DFT results

Within PBE0-D3(BJ), the gas-phase reaction Ti(iPr)4 → Ti(iPr)3 + iPr is found to have a Ti-C bond distance to the departing ligand in the reactant complex of 2.083 angstrom, a total Wiberg-Mayer bond order to the dissociating ligand of 0.81, a relaxed force constant of the cleaved bond, before cleavage of 176 N/m, a Bader fragment charge of the leaving ligand before dissociation of -0.47 e and a vertical bond dissociation energy, electronic energy only of 288 kJ/mol.

the gas-phase reaction Ti(CH2SiMe3)Cl3 → TiCl3 + CH2SiMe3 was studied in PBE0-D3(BJ), where its Ti-C bond distance to the departing ligand in the reactant complex equals 1.994 angstrom, its total Wiberg-Mayer bond order to the dissociating ligand equals 0.98, its relaxed force constant of the cleaved bond, before cleavage equals 220 N/m, its Bader fragment charge of the leaving ligand before dissociation equals -0.30 e and its vertical bond dissociation energy, electronic energy only equals 289 kJ/mol.